Calculated properties

According to CCSD(T)//PBE0-D3(BJ), the gas-phase reaction Zn(acac)2(OMe2) → Zn(acac)2 + Me2O (acac: acetylacetonato) (remark: not checked against measurements; a ligand is only loosely held) has a bond dissociation enthalpy (BDE) at 298 K of 29.8 kJ/mol.
At the ωB97M(2)//PBE0-D3(BJ) level, the gas-phase reaction ZrCl4 → ZrCl3 + Cl (remark: not checked against measurements) shows a bond dissociation enthalpy (BDE) at 298 K of 473.0 kJ/mol.
At the PBE0-D3(BJ) level, the gas-phase reaction LaCl2(SMe) → LaCl2 + SMe (remark: not checked against measurements) shows a bond dissociation enthalpy (BDE) at 298 K of 359.8 kJ/mol and a reaction entropy at a temperature of 298 K and a pressure of 1 bar of 149 J/(mol K).
At the ωB97M-V//PBE0-D3(BJ) level, the gas-phase reaction GaCl3(CO) → GaCl3 + CO (remark: this method missed its lab check) shows a bond dissociation enthalpy (BDE) at 298 K of 27.4 kJ/mol, a G(products) − G(reactants) at 298 K and 1 bar of -11 kJ/mol, a G(products) − G(reactants) at 500 K and 1 bar of -39 kJ/mol and a G(products) − G(reactants) at 700 K and 1 bar of -66 kJ/mol.
According to CCSD(T)//PBE0-D3(BJ), the gas-phase reaction As(OH) → As + OH (remark: not checked against measurements) has a bond dissociation enthalpy (BDE) at 298 K of 301.8 kJ/mol.
According to CCSD(T)//PBE0-D3(BJ), the gas-phase reaction V(iPr)Cl3 → VCl3 + iPr (remark: the program warned about an electronic state) has a bond dissociation enthalpy (BDE) at 298 K of 197.7 kJ/mol.
According to CCSD(T)//PBE0-D3(BJ), the gas-phase reaction LaCl2(OtBu) → LaCl2 + OtBu (remark: not checked against measurements) has a bond dissociation enthalpy (BDE) at 298 K of 501.3 kJ/mol.
At the ωB97M(2)//PBE0-D3(BJ) level, the gas-phase reaction SnHEt3 → SnHEt2 + Et shows a bond dissociation enthalpy (BDE) at 298 K of 275.9 kJ/mol.
At the ωB97M-V//PBE0-D3(BJ) level, the gas-phase reaction GeCl → Ge + Cl shows a bond dissociation enthalpy (BDE) at 298 K of 390.0 kJ/mol, a G(products) − G(reactants) at 298 K and 1 bar of 364 kJ/mol, a G(products) − G(reactants) at 500 K and 1 bar of 346 kJ/mol and a G(products) − G(reactants) at 700 K and 1 bar of 326 kJ/mol.
According to ωB97M-V//PBE0-D3(BJ), the gas-phase reaction WO2Br2 → WO2Br + Br has a bond dissociation enthalpy (BDE) at 298 K of 364.4 kJ/mol, a G(products) − G(reactants) at 298 K and 1 bar of 320 kJ/mol, a G(products) − G(reactants) at 500 K and 1 bar of 290 kJ/mol and a G(products) − G(reactants) at 700 K and 1 bar of 260 kJ/mol.
At the CCSD(T)//PBE0-D3(BJ) level, the gas-phase reaction CrO2(OEt)2 → CrO2(OEt) + OEt (remark: not checked against measurements) shows a bond dissociation enthalpy (BDE) at 298 K of 315.2 kJ/mol.
According to PBE0-D3(BJ), the gas-phase reaction ReO3H → ReO3 + H (remark: not checked against measurements) has a bond dissociation enthalpy (BDE) at 298 K of 330.4 kJ/mol and a reaction entropy at a temperature of 298 K and a pressure of 1 bar of 120 J/(mol K).